When an ordered monolayer of the thiol C2H6S (R-SH → RS* + ½ H2, R = ethyl) on unfunctionalized RuAl(110) (3.99 molecules per nm², 1 per cell) is calculated with r2SCAN+rVV10 on rev-vdW-DF2 geometries (remark: this kind of calculation missed its lab check; r2SCAN+rVV10's magnetism here may be an artefact; such changes were mostly too negative), the change in work function on coating is -1.28 eV. When diffusion of Al along the fcc Ir Σ5 (210)[001] symmetric tilt GB is calculated with r2SCAN meta-GGA (remark: this method missed its lab check), the energy of the substitutional Al above the most stable state of Al there is 0.00 eV, the energy of the pair of substitutional Al and a vacancy on Ir sites above the most stable state of Al there is 1.31 eV and the energy of the Al interstitial or interstitialcy above the most stable state of Al there is 1.04 eV. When the band of the antisymmetric C-H stretch of CH3 bonded to O (6 modes per cell) at the reacting site before the step O-Hf(OMe)3* + H2O → O-Hf(OH)(OMe)2* + MeOH (earlier: Hf(OMe)4 monomer binds at O-H and loses OMe as MeOH) on (101) surface of α-cristobalite SiO2 with 4.9 Q³ silanols/nm² (1.6 nm² cell) is calculated with r2SCAN+rVV10 (remark: not checked against measurements), the infrared intensity (per cell, field normal to the surface) is 41 km/mol. We ran harmonic transition-state theory on rev-vdW-DF2 on the reaction MoH(NH3)Cp2* → Mo(NH3)Cp2* + H* on Mo/N-terminated β-Mo2N(001) (remark: this method missed its lab check on barriers; an adsorbate's ring lies on the surface, and has nearly left its metal) and found that its log10 of the forward rate constant in s⁻¹ (200 °C) is 11.6, its log10 of the forward rate constant in s⁻¹ (300 °C) is 11.9, its log10 of the forward rate constant in s⁻¹ (400 °C) is 12.1 and its log10 of the backward rate constant in s⁻¹ (300 °C, per site at unit coverages) is 10.9. We ran HSE06 on r2SCAN geometries on a Zn atom (bonded to 5 O at 1.96 to 2.47 Å) in amorphous In-Ga-Zn oxide (In:Ga:Zn = 2:3:1) (defect-free, quenched sample 8) (remark: such values missed their lab check; a learned potential made the glass) and found that its quadrupole coupling C_Q of ⁶⁷Zn is -6.2 MHz. We ran ωB97X-D3(BJ) on the transition state of the gas-phase protolysis WCl6 + (CH3)3CNH2 → W((CH3)3CNH)Cl5 + HCl (singlet path) and found that its magnitude of the imaginary frequency is 169 cm-1 and its total Hirshfeld charge on the first reactant's atoms is -0.16 e. We ran r2SCAN with a full core hole on an O atom (neighbours Zn at 1.96 Å (which has 4 O), Zn at 2.01 Å (5 O), In at 2.09 Å (5 O), In at 2.52 Å (6 O)) in a-InZnO (In:Zn = 2:1) (defect-free, quenched sample 2, 1 eV broadening, energy scale calibrated to ZnO's measured peak) (remark: not checked against measurements; a learned potential made the glass) and found that its peak cross-section of the O K-edge absorption (1st of 2 peaks) is 1.07 Mb and its peak cross-section of the O K-edge absorption (2nd of 2 peaks) is 1.03 Mb. When one He atom in amorphous-phase In2O3 is calculated with transition-state theory on rev-vdW-DF2 on r2SCAN+rVV10 geometries (remark: not checked against measurements; a learned potential made the glass; uncertain by an order of magnitude or more; a real film may be far more permeable; in some cells a lower path may be missing), the log10 of the permeability in mol/(m s Pa) (dilute gas, 25 °C, median over 5 cells) is -46.9, the log10 of the permeability in mol/(m s Pa) (dilute gas, 200 °C, median over 5 cells) is -34.6 and the log10 of the permeability in mol/(m s Pa) (dilute gas, 400 °C, median over 5 cells) is -28.4. When gaseous ZnH (name: zinc monohydride) is calculated with binary-encounter-Bethe (BEB) theory on G0W0 levels//ωB97X-D3(BJ) (remark: not checked against measurements), the total electron-impact ionization cross section at 8 eV is 0.0370 Å², the total electron-impact ionization cross section at 10 eV is 0.383 Å², the total electron-impact ionization cross section at 12 eV is 0.736 Å², the total electron-impact ionization cross section at 15 eV is 1.37 Å², the total electron-impact ionization cross section at 20 eV is 2.23 Å² and the total electron-impact ionization cross section at 30 eV is 3.30 Å². When the reaction O-H* + CoCp2 → O-Co(C5H5)* + CpH (first ligand exchange) on hydroxylated m-HfO2(-111) with 2.3 terminal and 2.3 bridging OH groups per nm² (1.31 nm² cell) is calculated with r2SCAN+rVV10 (remark: not checked against measurements; its electronic state is in doubt), the reaction energy (from the separated reactants to the separated products) is 0.09 eV and the desorption energy of the gaseous product is 0.24 eV. When the S-doped Σ7 (0001) twist grain boundary of hcp Ru (substituting for Ru, 2.26 solute atoms per nm²) is calculated with PBEsol + Landauer transport (remark: the same calculation in r2SCAN missed its lab check on pure metals' clean boundaries; the solute changed the boundary's structure; may not be converged), the specific resistance added to the clean boundary's is 0.023 fΩ m², the specific resistance is 0.648 fΩ m², the mean electron reflection probability is 52.1 % and the Landauer conductance per area is 0.8033 ×10¹⁵ S/m². We ran DD-PBE0 + transition-state theory with r2SCAN prefactors on V_O in a-In-Ga-O (In:Ga = 2:1) (mean over sites) (remark: a learned potential made the glass; not checked against measurements; only 16 of 32 sites gave a value; in r2SCAN it would probably ionise first at most sites; a larger cell would probably lower r2SCAN's barrier at most sites; leaves out hops that are too fast for the theory, which lowers the mean) and found that its log10 of the lowest-barrier hop's rate per second (charge 0, the vacancy moves, at 400 °C) is -2.0. When the gas-phase dissociation AsMe2(NEt2)⁺ → AsMe(NEt2) + CH3⁺ is calculated with ωB97M-V//ωB97X-D3(BJ) (remark: not checked against measurements), the dissociation energy at 0 K is 5.16 eV. When a pair made of a N-on-O antisite defect and a N-on-O antisite defect in Si2N2O [Cmc2_1] (charge -1, spin 1/2, about Cs symmetry, nucleus: N with 2 Si at 1.62 Å, part of the defect, 4.02 Å from the atom with the most spin) is calculated with r2SCAN on HSE06 geometries (remark: this charge is never the stable one), the quadrupole coupling eQVzz/h of ¹⁴N is 0.64 MHz and the net spin on the atom (in its Voronoi cell) is 0.026 electrons. We ran DFT (PBEsol) on diffusion of the interstitial C along the (112)[1-10] symmetric tilt grain boundary in θ-CuAl2 (remark: not checked against measurements; some host atoms leave their sites in the lowest form) and found that its migration barrier (along [1-10]) is 1.37 eV, its migration barrier (along [11-1]) is 1.37 eV, its migration barrier in the easiest direction minus the bulk's is 0.66 eV and its migration barrier in the easiest direction minus the bulk's, plus the segregation energy is 0.35 eV. When a sliding vdW heterobilayer (top layer MgCl2, bottom layer ZrS2, 0° twist, initial stacking AbC AbC, final stacking AbC BcA) (sites lettered from the bottom, anions in capitals, strained to a common lattice) is calculated with r2SCAN+rVV10 (remark: not checked against measurements), the sliding barrier (out of AbC AbC stacking) is 14.69 meV per unit cell, the sliding barrier per area (out of AbC AbC stacking) is 1.271 meV/Å², the sliding barrier (out of AbC BcA stacking) is 7.44 meV per unit cell and the peak interlayer shear stress (out of AbC AbC stacking) is 280 MPa.